Computed values

Formula & System & Theory & Charge on the Ni atom from Hirshfeld population analysis (HPA) [e] & Hirshfeld charge on each 2-dimethylaminoethoxo ligand [e] \\
\hline
gaseous Ni(dmae)2 & name: bis(2-dimethylaminoethoxo)nickel & ωB97X-D3(BJ) & 0.16 & -0.08 \\